Simulation summary

Compound & Symmetry & Case & Functional & Remark & Result \\
\hline
LiTaO3 & R3c & LiNbO3-type structure, in compression along [0001], other stresses relaxed & PBEsol & past the first instability in r2SCAN & compressive Cauchy stress at a compressive strain of 26% 54.2 GPa; compressive Cauchy stress at a compressive strain of 28% 56.5 GPa; compressive Cauchy stress at a compressive strain of 30% 58.7 GPa \\
gas-phase reaction [MgPh2]2 → 2 MgPh2 & - & - & a collision-limit estimate on PBE0-D3(BJ) & not checked against measurements & maximum possible log10 k∞ at 200 °C, k∞ in s⁻¹ 3.0; maximum possible log10 k∞ at 300 °C, k∞ in s⁻¹ 5.9; maximum possible log10 k∞ at 400 °C, k∞ in s⁻¹ 8.0 \\
amorphous MoO₃ surface bearing 4.1 OH groups per square nanometer, a model of the native oxide on Mo metal & - & reaction O-H* + Ru(tmm)(CO)3 → O-Ru(CO)3(tmm·H)* (Ru(tmm)(CO)3 = tricarbonyl(trimethylenemethane)ruthenium), supercell area of 1.46 nm² & r2SCAN+rVV10 & one patch of a glass that a learned potential made & Bader atomic charge of the O atom taking part in the reaction, at the transition state -0.93 e; Bader atomic charge of the H atom taking part in the reaction, at the transition state 0.36 e; Bader atomic charge of the Ru atom taking part in the reaction, at the transition state 0.94 e; Bader atomic charge of the C atom taking part in the reaction, at the transition state -0.25 e \\
gas-phase dissociation Mo(NtBu)2Cl2⁻ → Mo(NtBu)2Cl + Cl⁻ & - & - & ωB97M-V//ωB97X-D3(BJ) & not checked against measurements & ΔE of dissociation at 0 K 2.33 eV \\